PBEsol+DMFT predicts that ZrRuRhGa in No. 216 (+3.38% shear strain between [110] and [001]) has a largest paramagnetic-state d-shell local moment at long times of 0.045 μ_B, a largest unscreened (instantaneous) d-shell local moment of 1.442 μ_B and a quasiparticle mass renormalization of 1.108.
PBEsol+DMFT predicts that Ru (ruthenium) in No. 166 has a largest paramagnetic-state d-shell local moment at long times of 0.072 μ_B, a largest unscreened (instantaneous) d-shell local moment of 1.593 μ_B and a quasiparticle mass renormalization of 1.190.
PBEsol+DMFT predicts that orthorhombic ruthenium diboride has a largest paramagnetic-state d-shell local moment at long times of 0.050 μ_B, a largest unscreened (instantaneous) d-shell local moment of 1.504 μ_B and a quasiparticle mass renormalization of 1.072.
PBEsol+DMFT gives ScPtNiSn in No. 216 a largest paramagnetic-state d-shell local moment at long times of 0.115 μ_B, a largest unscreened (instantaneous) d-shell local moment of 0.953 μ_B and a quasiparticle mass renormalization of 1.233.
PBEsol+DMFT predicts that Hf$_3$TiC$_2$Ge$_2$ in No. 156 has a largest paramagnetic-state d-shell local moment at long times of 0.081 μ_B and a largest unscreened (instantaneous) d-shell local moment of 1.554 μ_B.
PBEsol+DMFT gives CrIrTe in No. 63 a largest paramagnetic-state d-shell local moment at long times of 0.247 μ_B, a largest unscreened (instantaneous) d-shell local moment of 2.005 μ_B and a quasiparticle mass renormalization of 1.246.
PBEsol+DMFT predicts that CoAlGe in No. 129 (+2% biaxial strain in the (110) plane, other dimensions held) has a largest paramagnetic-state d-shell local moment at long times of 0.304 μ_B, a largest unscreened (instantaneous) d-shell local moment of 1.368 μ_B and a quasiparticle mass renormalization of 1.528.
PBEsol+DMFT predicts that LaNi$_2$Si$_2$ in No. 139 has a largest paramagnetic-state d-shell local moment at long times of 0.086 μ_B, a largest unscreened (instantaneous) d-shell local moment of 0.996 μ_B and a quasiparticle mass renormalization of 1.207.
PBEsol+DMFT predicts that PtCo$_3$Ge$_2$ in No. 99 has a largest paramagnetic-state d-shell local moment at long times of 0.698 μ_B, a largest unscreened (instantaneous) d-shell local moment of 1.541 μ_B and a quasiparticle mass renormalization of 1.797.
PBEsol+DMFT predicts that 3R-MoTe2 in R3m has a largest paramagnetic-state d-shell local moment at long times of 0.000 μ_B and a largest unscreened (instantaneous) d-shell local moment of 1.787 μ_B.
PBEsol+DMFT predicts that TiWRhGa in Imm2 has a largest paramagnetic-state d-shell local moment at long times of 0.144 μ_B, a largest unscreened (instantaneous) d-shell local moment of 1.533 μ_B and a quasiparticle mass renormalization of 1.062.
PBEsol+DMFT predicts that fluorite-type CoSi2 in Fm-3m (+2.25% shear strain between [110] and [001]) has a largest paramagnetic-state d-shell local moment at long times of 0.046 μ_B, a largest unscreened (instantaneous) d-shell local moment of 1.273 μ_B and a quasiparticle mass renormalization of 1.107.
PBEsol+DMFT gives MoPd$_3$ in No. 194 a largest paramagnetic-state d-shell local moment at long times of 0.501 μ_B, a largest unscreened (instantaneous) d-shell local moment of 1.917 μ_B and a quasiparticle mass renormalization of 1.296.
PBEsol+DMFT predicts that Z-phase TaCrN has a largest paramagnetic-state d-shell local moment at long times of 0.127 μ_B, a largest unscreened (instantaneous) d-shell local moment of 1.873 μ_B and a quasiparticle mass renormalization of 1.193.
PBEsol+DMFT predicts that delafossite CuAlO2 in R-3m (+1% uniaxial strain along [0001]) has a largest paramagnetic-state d-shell local moment at long times of 0.002 μ_B and a largest unscreened (instantaneous) d-shell local moment of 0.359 μ_B.
PBEsol+DMFT predicts that C54 titanium disilicide has a largest paramagnetic-state d-shell local moment at long times of 0.081 μ_B, a largest unscreened (instantaneous) d-shell local moment of 1.638 μ_B and a quasiparticle mass renormalization of 1.097.
PBEsol+DMFT predicts that AlPdGa in No. 187 has a largest paramagnetic-state d-shell local moment at long times of 0.019 μ_B, a largest unscreened (instantaneous) d-shell local moment of 0.712 μ_B and a quasiparticle mass renormalization of 1.007.
PBEsol+DMFT gives Co$_2$Al$_2$PbSi in No. 74 (on the lattice of Co2Al2SiGe) a largest paramagnetic-state d-shell local moment at long times of 0.202 μ_B, a largest unscreened (instantaneous) d-shell local moment of 1.306 μ_B and a quasiparticle mass renormalization of 1.366.
PBEsol+DMFT predicts that FeB-type titanium monosilicide in No. 62 has a largest paramagnetic-state d-shell local moment at long times of 0.075 μ_B, a largest unscreened (instantaneous) d-shell local moment of 1.638 μ_B and a quasiparticle mass renormalization of 1.138.
PBEsol+DMFT predicts that Mn4Al3GaGe4 in I4mm has a largest paramagnetic-state d-shell local moment at long times of 2.134 μ_B and a largest unscreened (instantaneous) d-shell local moment of 2.704 μ_B.
PBEsol+DMFT gives HfTa$_2$NbC$_4$ in No. 123 a largest paramagnetic-state d-shell local moment at long times of 0.070 μ_B, a largest unscreened (instantaneous) d-shell local moment of 1.655 μ_B and a quasiparticle mass renormalization of 1.021.
PBEsol+DMFT predicts that ZrRuPdSi2 in I-4m2 has a largest paramagnetic-state d-shell local moment at long times of 0.080 μ_B, a largest unscreened (instantaneous) d-shell local moment of 1.420 μ_B and a quasiparticle mass renormalization of 1.056.
PBEsol+DMFT gives VWCN in No. 156 (-0.8% uniaxial strain along [11-20]) a largest paramagnetic-state d-shell local moment at long times of 0.082 μ_B, a largest unscreened (instantaneous) d-shell local moment of 1.730 μ_B and a quasiparticle mass renormalization of 1.182.
PBEsol+DMFT gives RuPt4 in I4/m a largest paramagnetic-state d-shell local moment at long times of 0.356 μ_B, a largest unscreened (instantaneous) d-shell local moment of 1.639 μ_B and a quasiparticle mass renormalization of 1.125.
PBEsol+DMFT predicts that Ca$_2$FeAgO$_6$ in No. 148 (on the lattice of Sr2FeAgO6) has a largest paramagnetic-state d-shell local moment at long times of 3.145 μ_B and a largest unscreened (instantaneous) d-shell local moment of 3.381 μ_B.
PBEsol+DMFT predicts that ZrMoN in No. 129 has a largest paramagnetic-state d-shell local moment at long times of 0.095 μ_B, a largest unscreened (instantaneous) d-shell local moment of 1.738 μ_B and a quasiparticle mass renormalization of 1.074.
PBEsol+DMFT predicts that full-Heusler VRu$_2$Ga has a largest paramagnetic-state d-shell local moment at long times of 0.066 μ_B, a largest unscreened (instantaneous) d-shell local moment of 1.702 μ_B and a quasiparticle mass renormalization of 1.196.
PBEsol+DMFT gives W2MoPt in P4/mmm a largest paramagnetic-state d-shell local moment at long times of 0.103 μ_B, a largest unscreened (instantaneous) d-shell local moment of 1.736 μ_B and a quasiparticle mass renormalization of 1.037.
PBEsol+DMFT predicts that Ni$_4$Au in No. 166 (at 4 GPa) has a largest paramagnetic-state d-shell local moment at long times of 0.391 μ_B, a largest unscreened (instantaneous) d-shell local moment of 1.040 μ_B and a quasiparticle mass renormalization of 2.638.
PBEsol+DMFT predicts that NiSn$_4$ in No. 139 (+1.2% biaxial strain in the (001) plane) has a largest paramagnetic-state d-shell local moment at long times of 0.040 μ_B, a largest unscreened (instantaneous) d-shell local moment of 0.950 μ_B and a quasiparticle mass renormalization of 1.081.
PBEsol+DMFT gives Ni$_5$Si in No. 65 a largest paramagnetic-state d-shell local moment at long times of 0.155 μ_B, a largest unscreened (instantaneous) d-shell local moment of 1.017 μ_B and a quasiparticle mass renormalization of 1.671.
PBEsol+DMFT predicts that TaRu$_5$Si$_4$ in No. 123 has a largest paramagnetic-state d-shell local moment at long times of 0.070 μ_B, a largest unscreened (instantaneous) d-shell local moment of 1.441 μ_B and a quasiparticle mass renormalization of 1.061.